Relaxed structures from a DFT study of B on Si's site next to B on Si's site in SiC (P63mc); 4H polytype

They can include metastable forms, forms that only their symmetry keeps from distorting, and reference structures, such as a clean host or a free molecule. Many lattices were held, and may come from another functional. Learned potentials proposed many of the starting structures, and made any amorphous part.

A supercell with the defect (2 B, 48 C and 46 Si atoms), relaxed in r2SCAN:
96
Lattice="9.2337 5.3311 0 -9.2337 5.3311 0 0 5.3311 10.0772" pbc="T T T"
Si -4.575 2.659 0.035
Si -1.574 2.662 0.027
Si 1.524 2.655 0.007
Si -6.156 5.32 0.001
Si 3.089 5.324 0.004
Si 6.204 5.301 -0.001
Si 1.545 7.99 0.004
Si -0.017 10.649 0.038
C -1.672 2.617 1.944
C 1.49 2.649 1.898
C 6.349 4.945 1.866
C -6.169 5.314 1.892
C -3.078 5.347 1.885
C -0.01 5.337 1.887
C 3.114 5.324 1.893
C -4.64 7.969 1.879
C -1.565 8.038 1.883
C 1.567 7.988 1.896
C 4.745 7.955 1.949
C -0.094 10.603 1.936
Si -0.077 1.743 2.542
Si 1.541 4.441 2.526
Si 4.645 4.411 2.54
Si -4.613 4.455 2.533
Si -1.553 4.455 2.53
Si -6.19 7.096 2.527
Si -3.083 7.136 2.523
Si 0.001 7.148 2.53
Si 3.131 7.106 2.541
Si 1.502 9.77 2.531
B -1.5 9.877 2.571
B 6.156 7.514 2.657
C 6.155 7.169 4.268
C -1.527 9.79 4.289
C 1.539 4.448 4.417
C -1.536 4.46 4.416
C -6.159 7.114 4.418
C -3.08 7.118 4.41
C 0.002 7.121 4.412
C 3.078 7.108 4.426
C -4.615 9.778 4.414
C 1.545 9.776 4.424
C 4.616 9.791 4.419
C -0.001 12.442 4.425
Si -3.051 10.692 4.938
Si -3.076 5.346 5.04
Si 0.001 5.346 5.038
Si 3.078 5.333 5.045
Si -7.699 8.001 5.043
Si -4.616 8.001 5.043
Si -1.54 8.037 4.997
Si 1.539 8.003 5.046
Si 4.62 8.002 5.016
Si 7.694 8.003 5.015
Si -0.013 10.655 5.015
Si 3.077 10.67 5.046
C 0 5.337 6.926
C -4.614 7.996 6.931
C -1.54 8.011 6.902
C 1.536 7.995 6.937
C 4.619 7.997 6.908
C -6.157 10.657 6.934
C -3.07 10.683 6.868
C -0.004 10.658 6.919
C 3.083 10.666 6.938
C 6.159 10.668 6.927
C -1.543 13.331 6.908
C 1.54 13.329 6.933
Si -1.536 6.234 7.549
Si -3.075 8.904 7.531
Si 6.154 8.885 7.535
Si -4.611 11.551 7.535
Si -1.54 11.557 7.539
Si 1.536 6.217 7.57
Si -6.15 8.88 7.571
Si -0.01 8.886 7.562
Si 3.076 8.885 7.555
Si 1.536 11.549 7.556
Si 4.627 11.552 7.573
Si -0.002 14.221 7.554
C -3.077 8.9 9.436
C 6.152 8.864 9.427
C -4.619 11.546 9.439
C -1.538 11.556 9.445
C -1.534 6.226 9.451
C 1.53 6.206 9.472
C -6.137 8.867 9.476
C -0.019 8.876 9.471
C 3.071 8.879 9.454
C 1.544 11.543 9.457
C 4.645 11.537 9.489
C 0.001 14.215 9.452
Si 4.61 7.987 10.063
Si -3.076 10.671 10.066
Si -0.003 10.66 10.072
Si -1.54 13.338 10.074

A supercell with the defect (2 B, 48 C and 46 Si atoms), relaxed in HSE06:
96
Lattice="9.2337 5.3311 0 -9.2337 5.3311 0 0 5.3311 10.0772" pbc="T T T"
Si -1.575 2.662 0.028
Si 1.523 2.655 0.007
Si -6.156 5.319 0
Si 3.09 5.322 0.004
Si 1.545 7.99 0.004
Si 4.66 7.989 0.036
Si -0.016 10.648 0.041
C -1.676 2.619 1.946
C 1.486 2.652 1.898
C 6.374 4.89 1.861
C -6.17 5.312 1.892
C -0.013 5.345 1.888
C 3.12 5.324 1.894
C -3.078 5.35 1.885
C -4.648 7.963 1.877
C 1.565 7.989 1.896
C -1.585 8.064 1.881
C -0.092 10.604 1.94
C 4.747 7.957 1.951
Si -0.078 1.744 2.543
Si 1.54 4.444 2.526
Si 4.642 4.394 2.541
Si -4.612 4.457 2.534
Si -1.554 4.457 2.53
Si -6.194 7.093 2.525
Si -3.09 7.134 2.521
Si 3.131 7.106 2.541
Si -0.004 7.156 2.529
Si 1.504 9.771 2.531
B -1.48 9.873 2.581
B 6.156 7.535 2.663
C 6.155 7.172 4.265
C -1.523 9.792 4.289
C 1.539 4.45 4.417
C -1.535 4.462 4.416
C -6.16 7.116 4.418
C -3.08 7.12 4.41
C 0 7.124 4.411
C 3.077 7.109 4.425
C -4.613 9.778 4.414
C 1.546 9.777 4.425
C 4.616 9.792 4.42
C 0 12.444 4.426
Si -3.049 10.695 4.936
Si -3.076 5.347 5.04
Si 0.001 5.348 5.036
Si 3.078 5.333 5.044
Si -7.699 8.002 5.042
Si -4.616 8 5.043
Si -1.54 8.039 4.997
Si 1.539 8.004 5.045
Si 4.619 8.004 5.014
Si 7.694 8.005 5.014
Si -0.011 10.657 5.017
Si 3.078 10.672 5.047
C 0 5.338 6.925
C -4.614 7.996 6.933
C -1.541 8.012 6.903
C 1.535 7.995 6.937
C 4.617 7.997 6.906
C -6.157 10.657 6.934
C -3.07 10.684 6.866
C -0.003 10.659 6.92
C 3.084 10.667 6.94
C 6.16 10.668 6.928
C -1.542 13.332 6.907
C 1.54 13.33 6.934
Si -1.536 6.235 7.549
Si -3.075 8.905 7.531
Si 6.153 8.883 7.531
Si -4.612 11.551 7.534
Si -1.54 11.558 7.539
Si 1.536 6.217 7.57
Si -6.15 8.88 7.572
Si -0.01 8.887 7.563
Si 3.076 8.885 7.554
Si 1.536 11.55 7.557
Si 4.629 11.552 7.575
Si -0.003 14.222 7.553
C -3.077 8.9 9.435
C 6.149 8.859 9.419
C -4.62 11.543 9.437
C -1.538 11.557 9.445
C -1.532 6.224 9.453
C 1.53 6.205 9.472
C -6.137 8.865 9.477
C -0.021 8.876 9.472
C 3.07 8.878 9.454
C 1.545 11.543 9.458
C 4.649 11.534 9.494
C 0 14.215 9.452
Si 4.607 7.983 10.06
Si 6.209 10.62 10.065
Si -3.076 10.671 10.066
Si -0.004 10.66 10.072
Si -1.543 13.338 10.068

A supercell with the defect (2 B, 48 C and 46 Si atoms), relaxed in PBEsol:
96
Lattice="9.2337 5.3311 0 -9.2337 5.3311 0 0 5.3311 10.0772" pbc="T T T"
Si -4.576 2.66 0.035
Si -1.573 2.663 0.027
Si 1.525 2.656 0.006
Si -6.155 5.322 0
Si 3.088 5.325 0.002
Si 6.201 5.313 0.01
Si -1.538 8.015 0.008
Si 1.545 7.991 0.003
Si -0.018 10.65 0.039
C -1.678 2.605 1.942
C 1.487 2.646 1.899
C 6.344 4.987 1.878
C -6.167 5.313 1.892
C -3.076 5.35 1.885
C -0.012 5.336 1.888
C 3.11 5.324 1.893
C 4.751 7.946 1.948
C -4.636 7.976 1.881
C 1.569 7.986 1.895
C -1.556 8.07 1.901
C -0.104 10.592 1.938
Si -0.08 1.738 2.54
Si -1.555 4.449 2.529
Si 1.54 4.441 2.526
Si 4.648 4.428 2.54
Si -4.61 4.451 2.533
Si -6.188 7.099 2.528
Si -3.075 7.145 2.525
Si -0.002 7.15 2.53
Si 3.13 7.108 2.539
Si 1.5 9.77 2.53
B 6.155 7.485 2.647
B -1.504 9.852 2.562
C 6.155 7.16 4.257
C -1.528 9.784 4.276
C 1.539 4.446 4.417
C -1.536 4.455 4.414
C -6.158 7.113 4.418
C -3.079 7.116 4.412
C 0.002 7.118 4.413
C 3.077 7.106 4.426
C -4.616 9.778 4.417
C 1.545 9.774 4.423
C 4.618 9.786 4.418
C -0.001 12.439 4.424
Si -3.048 10.688 4.938
Si -3.076 5.343 5.04
Si 0.001 5.342 5.038
Si 3.078 5.331 5.046
Si -7.699 7.998 5.042
Si -4.615 8 5.043
Si -1.539 8.036 4.998
Si 1.539 8 5.047
Si 4.623 7.997 5.014
Si 7.691 7.997 5.013
Si -0.016 10.65 5.012
Si 3.078 10.667 5.046
C -0.001 5.336 6.925
C -4.614 7.996 6.932
C -1.54 8.011 6.902
C 1.536 7.995 6.938
C 4.62 7.997 6.908
C -6.157 10.657 6.935
C -3.069 10.683 6.866
C -0.005 10.657 6.917
C 3.084 10.665 6.937
C 6.159 10.668 6.927
C -1.544 13.331 6.907
C 1.54 13.329 6.933
Si -1.537 6.235 7.549
Si -3.075 8.905 7.531
Si 6.155 8.887 7.538
Si -4.611 11.551 7.535
Si -1.54 11.558 7.541
Si 1.535 6.217 7.571
Si -6.15 8.88 7.571
Si -0.01 8.886 7.563
Si 3.077 8.884 7.554
Si 1.535 11.548 7.554
Si 4.627 11.553 7.574
Si -0.003 14.221 7.553
C -1.532 6.228 9.449
C -3.077 8.903 9.434
C 6.153 8.871 9.432
C -4.618 11.549 9.439
C -1.537 11.562 9.449
C 1.529 6.207 9.473
C -6.137 8.868 9.476
C -0.02 8.877 9.471
C 3.071 8.88 9.454
C 1.543 11.544 9.455
C 4.643 11.54 9.487
C 0.002 14.216 9.45
Si 4.612 7.992 10.064
Si -3.076 10.674 10.067
Si -0.004 10.662 10.073

A supercell with the defect (2 B, 48 C and 46 Si atoms), relaxed in RPBE:
96
Lattice="9.2337 5.3311 0 -9.2337 5.3311 0 0 5.3311 10.0772" pbc="T T T"
Si -4.576 2.66 0.034
Si -1.573 2.663 0.027
Si 1.525 2.656 0.006
Si -6.155 5.322 0
Si 3.088 5.325 0.002
Si 6.2 5.313 0.007
Si -1.538 8.013 0.007
Si 1.545 7.991 0.003
Si -0.018 10.65 0.039
C -1.676 2.606 1.942
C 1.488 2.646 1.899
C 6.343 4.983 1.875
C -6.167 5.313 1.892
C -3.076 5.349 1.885
C -0.011 5.336 1.888
C 3.11 5.324 1.893
C 4.749 7.947 1.947
C -4.636 7.975 1.881
C 1.569 7.987 1.895
C -1.556 8.065 1.898
C -0.102 10.594 1.937
Si -0.079 1.738 2.54
Si -1.554 4.449 2.529
Si 1.54 4.44 2.526
Si 4.646 4.426 2.54
Si -4.61 4.451 2.532
Si -6.188 7.098 2.528
Si -3.075 7.143 2.525
Si -0.001 7.149 2.53
Si 3.13 7.107 2.539
Si 1.5 9.77 2.53
B 6.155 7.49 2.649
B -1.504 9.853 2.562
C 6.155 7.16 4.259
C -1.529 9.785 4.279
C 1.539 4.446 4.417
C -1.536 4.455 4.414
C -6.158 7.113 4.418
C -3.079 7.116 4.412
C 0.002 7.118 4.413
C 3.077 7.107 4.426
C -4.616 9.778 4.417
C 1.545 9.774 4.423
C 4.617 9.787 4.418
C -0.001 12.439 4.424
Si -3.048 10.689 4.938
Si -3.076 5.343 5.04
Si 0.001 5.343 5.038
Si 3.078 5.331 5.046
Si -7.699 7.999 5.042
Si -4.615 8 5.043
Si -1.539 8.037 4.998
Si 1.539 8.001 5.046
Si 4.623 7.997 5.015
Si 7.692 7.998 5.013
Si -0.016 10.651 5.013
Si 3.078 10.667 5.046
C 0 5.336 6.926
C -4.614 7.996 6.932
C -1.54 8.011 6.902
C 1.536 7.995 6.938
C 4.62 7.997 6.908
C -6.157 10.657 6.935
C -3.069 10.683 6.866
C -0.005 10.657 6.918
C 3.084 10.666 6.937
C 6.159 10.668 6.928
C -1.543 13.331 6.908
C 1.54 13.329 6.933
Si -1.536 6.235 7.549
Si -3.074 8.905 7.531
Si 6.155 8.887 7.538
Si -4.61 11.551 7.536
Si -1.54 11.558 7.541
Si 1.535 6.217 7.571
Si -6.15 8.88 7.572
Si -0.01 8.886 7.563
Si 3.077 8.884 7.555
Si 1.535 11.548 7.555
Si 4.627 11.553 7.574
Si -0.003 14.221 7.553
C -1.533 6.228 9.449
C -3.077 8.902 9.434
C 6.153 8.87 9.432
C -4.619 11.548 9.439
C -1.538 11.562 9.448
C 1.529 6.207 9.472
C -6.137 8.868 9.476
C -0.02 8.877 9.471
C 3.071 8.88 9.454
C 1.543 11.544 9.455
C 4.643 11.54 9.487
C 0.002 14.216 9.45
Si 4.611 7.992 10.064
Si -3.076 10.674 10.067
Si -0.003 10.662 10.073
